According to the study of adsorption in HSE06 (starting from r2SCAN's structures), a (100)-oriented Sc2Ga4O9 surface [C2/m, #12] has a ΔE_ads(H2O) at the HSE06 level of -0.58 eV.
At the the study of adsorption in HSE06 (starting from r2SCAN's structures) level, a (001)-oriented Ba8Pd8O23 surface [P-1, #2] shows a ΔE_ads(H2O) at the HSE06 level of -0.90 eV.